1T-TiSe2 (space group P-3m1) | rVV10 | lowest optical-branch frequency at the BZ center (negative for an imaginary mode): 132.1 cm⁻¹
rhombohedral ordered Mg₀.₄Cd₀.₆Se₀.₆Te₀.₄ (space group R3m), -3.6% uniaxial strain along [0001] | SevenNet-0 (machine-learned potential) | lowest optical-branch frequency at the BZ center (negative for an imaginary mode): 22.72 cm⁻¹
BaAsH (space group P21/m) | PBEsol+D3 | lowest optical-branch frequency at the BZ center (negative for an imaginary mode): 47.87 cm⁻¹
monoclinic ordered CuIn₀.₅Ga₀.₅O₂ (space group C2/m) | PET-OMAD-S (machine-learned potential) | lowest optical-branch frequency at the BZ center (negative for an imaginary mode): 78.00 cm⁻¹ | isotropic average of the lattice thermal conductivity tensor at 300 K: 12.10 W/(m K) | average lattice thermal conductivity of the isotopically pure crystal at 300 K: 12.20 W/(m K)
Mg4PdTl (space group I422) | LDA | lowest optical-branch frequency at the BZ center (negative for an imaginary mode): 67.78 cm⁻¹
tetragonal Be₂CuAlTe₄ (space group I-42m), at 3 GPa | r2SCAN | lowest optical-branch frequency at the BZ center (negative for an imaginary mode): 77.81 cm⁻¹ | one-third of the trace of the high-frequency dielectric tensor: 7.710 | n∞ (orientational average): 2.777
cubic cesium alanate (space group F-43m) | PET-OMAD-S (machine-learned potential) | lowest optical-branch frequency at the BZ center (negative for an imaginary mode): 101.7 cm⁻¹
monoclinic GeHfO₃ (space group P2₁/m) | PET-OMat-S (machine-learned potential) | lowest optical-branch frequency at the BZ center (negative for an imaginary mode): 61.61 cm⁻¹
B20 cobalt monosilicide | SG4 | lowest optical-branch frequency at the BZ center (negative for an imaginary mode): 206.0 cm⁻¹
trigonal GaAl₃N₃As (space group P3m1), on the lattice of GaAl3N3Sb | r2SCAN+rVV10 | lowest optical-branch frequency at the BZ center (negative for an imaginary mode): 48.02 cm⁻¹
rhombohedral ordered Cd₀.₂₅Zn₀.₇₅S₀.₇₅Se₀.₂₅ (space group R3m) | SevenNet-l3i5 (machine-learned potential) | lowest optical-branch frequency at the BZ center (negative for an imaginary mode): 39.80 cm⁻¹
tetragonal ordered BeZnS₀.₅Te₁.₅ (space group P-4m2) | PBEsol | lowest optical-branch frequency at the BZ center (negative for an imaginary mode): 50.02 cm⁻¹
cubic NaLiO (space group F-43m) | MACE-MPA-0+D3(BJ) (machine-learned potential) | lowest optical-branch frequency at the BZ center (negative for an imaginary mode): 313.7 cm⁻¹
Cr3Si-type Nb₃Rh, +2% biaxial strain in the (111) plane, other dimensions held | PBEsol | lowest optical-branch frequency at the BZ center (negative for an imaginary mode): 99.90 cm⁻¹
orthorhombic PdPtSi₂ (space group Pmc2₁) | PBEsol | lowest optical-branch frequency at the BZ center (negative for an imaginary mode): 54.39 cm⁻¹ | λe-ph: 0.375 | conduction-electron mean free path at 300 K: 8.547 nm
hexagonal Sc₂Si (space group P6₃/mmc) | r2SCAN | lowest optical-branch frequency at the BZ center (negative for an imaginary mode): 147.6 cm⁻¹
orthorhombic FeAu₃ (space group Pmmn) | PBEsol | lowest optical-branch frequency at the BZ center (negative for an imaginary mode): 50.39 cm⁻¹
rhombohedral ordered ZnSe₀.₂₅Te₀.₇₅ (space group R3m) | PET-OMat-S (machine-learned potential) | lowest optical-branch frequency at the BZ center (negative for an imaginary mode): 31.30 cm⁻¹
trigonal BaGaPO (space group P3m1) | PBEsol | lowest optical-branch frequency at the BZ center (negative for an imaginary mode): 87.89 cm⁻¹ | one-third of the trace of the high-frequency dielectric tensor: 7.836 | isotropic average of the lattice thermal conductivity tensor at 300 K: 4.940 W/(m K) | lattice thermal conductivity perpendicular to the c axis at 300 K: 5.297 W/(m K) | κph ∥ c at 300 K: 4.226 W/(m K) | average lattice thermal conductivity of the isotopically pure crystal at 300 K: 4.968 W/(m K)
rhombohedral ordered Sn₀.₃Ge₀.₇ (space group R3m) | r2SCAN | lowest optical-branch frequency at the BZ center (negative for an imaginary mode): 32.85 cm⁻¹
orthorhombic Tl₂GeClBr₃ (space group Immm) | r2SCAN | lowest optical-branch frequency at the BZ center (negative for an imaginary mode): -112.0 cm⁻¹
tetragonal Ba₂MgCrO₆ (space group I4/mmm), on the lattice of Sr2MgCrO6 | r2SCAN | lowest optical-branch frequency at the BZ center (negative for an imaginary mode): 149.0 cm⁻¹
Pt3Cd (space group Pm-3m) | AM05 | lowest optical-branch frequency at the BZ center (negative for an imaginary mode): 117.5 cm⁻¹
Ag2SiTe3 (space group Cmc21) | PBEsol | lowest optical-branch frequency at the BZ center (negative for an imaginary mode): 23.36 cm⁻¹ | isotropic average of the lattice thermal conductivity tensor at 300 K: 1.019 W/(m K) | average lattice thermal conductivity of the isotopically pure crystal at 300 K: 1.026 W/(m K)